Computed values

Task: estimate the r2SCAN with HSE06 band edges result for an antimony antisite on the bismuth site in BaBiSbO6 [P-31c, No. 163] (remark: Its formation energy is below zero at every Fermi level, so either the crystal takes up this defect in bulk, or a competing phase that would limit it isn't listed).
Answer: trap level Et − Ev (0/+) 0.91 eV and donor ionization energy (0/+) 2.45 eV